{"formula": "gaseous AlMe2(CH2Ph)⁺", "case": "doublet, cation of: (benzyl)dimethylaluminium", "xc": "ωB97X-D3(BJ)", "shortest central atom–ligand distance d(Al–C) [angstrom]": 1.922, "largest Al–C separation between centre and ligand [angstrom]": 2.196, "θ_min(C–Al–C) [°]": 111, "widest angle at aluminum between two Al–C bonds [°]": 138}
{"formula": "gaseous AlMe2Et⁺", "case": "doublet, cation of: ethyldimethylaluminium", "xc": "ωB97X-D3(BJ)", "shortest central atom–ligand distance d(Al–C) [angstrom]": 1.915, "largest Al–C separation between centre and ligand [angstrom]": 2.246, "θ_min(C–Al–C) [°]": 106, "widest angle at aluminum between two Al–C bonds [°]": 148}